Simulation summary

- BaSrZnLaTe4 (P2/m): PET-OMat-S (machine-learned potential) heat of formation -1.26 eV atom⁻¹
- ScAsTe (#129): r2SCAN meta-GGA theoretical energy gap 0.00 eV
- Sc4CoAg3 (P4/mmm): LDA+SOC total magnetic moment per atom 0.00 Bohr magnetons per atom
- SrIn (#221): r2SCAN+D3(BJ)-ATM theoretical energy gap 0.00 eV
- Ti₂ZrMoTe₈ (#10): r2SCAN+rVV10 (remark: doubtful; without LO-TO splitting) highest phonon wavenumber at q = 0 (without LO–TO splitting) 260 cm-1
- Nb₂NiBi (#11), +1% (010) biaxial strain: HSEsol+SOC near-Fermi-level density of states (DOS, window half-width ≈ 0.2 eV) 0.544 states/eV per atom, E(ε) − E(0) 1.469 meV/atom, average of the two in-plane principal stresses (tension taken as positive) 1.127 GPa
- C₆H₁₂Se₂ (#2): BLYP+D3 me* 2.83 m0
- PbBi₂S₄ (#166): AK13 orientationally averaged effective hole mass (harmonic average) 0.622 m0
- Sn3Ge12Si (R3m): SevenNet-l3i5 (machine-learned potential) incompressibility 55 GPa
- Mo3VSe3Te5 (P3m1), at 3 GPa: PBEsol+DMFT largest paramagnetic-state d-shell local moment at long times 0.697 μ_B, largest instantaneous d-shell moment m_inst 1.952 μ_B, quasiparticle mass enhancement factor m*/mb 1.665
- TiSi2-type RuAl₂, +2% (001) biaxial strain: GGA-PBEsol V/N 14.1 A^3/atom
- Na₂AlH₅ (#123): EV93 theoretical minimum direct energy gap 3.035 eV
- Cd₄ZnSe₃STe (#5), Imm2 ordered phase, 20% dissimilar pairs: Stillinger-Weber (force field) V/N 27.2 A^3/atom
- NaScW₂O₈ (#164): HSE06 hybrid DFT strong-absorption onset (α = 10 μm⁻¹) 6.110 eV, reflectance at 589 nm 8.277 %, refractive index at a wavelength of 589 nm 1.808, optical extinction coefficient at a wavelength of 589 nm 0.000, refractive index at a wavelength of 193 nm 2.657
- MgLu2O4 (Cmce): HSE06 hybrid DFT lattice parameter a 5.328 Å, cell parameter along the b axis 11.36 Å, lattice constant c 5.503 Å, mass density 8.738 g/cm³, mean nearest-neighbor separation 2.037 Å
- WV₃S₂Se₆ (#156), in the WMo₃S₂Se₆ lattice: HSE06 hybrid DFT highest spin magnetic moment among all atomic sites 1.259 μ_B
- cubic SrVO₃ (#221): revTPSS (remark: doubtful: the k-mesh, or the interpolation on it, may be too coarse) total magnetic moment per atom 0.07 Bohr magnetons per atom
- CuCd₂GaS₄ (#121), -1% strain applied along the [001] axis: HSE06 hybrid DFT theoretical minimum direct energy gap 1.940 eV, orientationally averaged effective hole mass (harmonic average) 0.779 m0, E(ε) − E(0) 0.327 meV/atom, uniaxial stress σ (positive in tension) -0.466 GPa
- Zn₆SSe₂Te₃ (#25): Stillinger-Weber (force field) (remark: without LO-TO splitting) highest phonon wavenumber at q = 0 (without LO–TO splitting) 418 cm-1
- HfZr₃Co₄Pt₄In₄ (#215): BLYP near-Fermi-level density of states (DOS, window half-width ≈ 0.4 eV) 0.692 states/eV per atom, near-EF spin polarization -19.18 %, highest spin magnetic moment among all atomic sites 1.203 μ_B
- NiIr₇ (#139), in the NiCu₇ lattice: optB86b-vdW near-Fermi-level density of states (DOS, window half-width ≈ 0.2 eV) 0.900 states/eV per atom
- TiZnPb₂ (#123): r2SCAN meta-GGA V/N 21.9 A^3/atom
- ZnSnSSe (#186), +1% (0001) biaxial strain: r2SCAN+rVV10 me* 0.43 m0
- Sc₄CoCu₂Ga (#166), -2.4% (101̄0) biaxial strain: r2SCAN meta-GGA near-Fermi-level density of states (DOS, window half-width ≈ 0.2 eV) 0.575 states/eV per atom, E(ε) − E(0) 10.59 meV/atom, average of the two in-plane principal stresses (tension taken as positive) -4.245 GPa